Computed values

Formula & Case & Functional & Remark & Etch product desorption energy [eV] \\
\hline
a-Al2O3 with an areal fluorine density of 7.2×10¹⁴ cm⁻² & reaction AlBr3* → Al vacancy + AlBr3(g) at a top Al atom (originally bonded to 2 O and 2 F), periodic surface cell, 1.11 nm² in area & ωB97M-V//r2SCAN+rVV10 & not checked against measurements; a state may be metastable; one patch of a glass that a learned potential made; the surface is metastable, as it has a lower form & 1.75 \\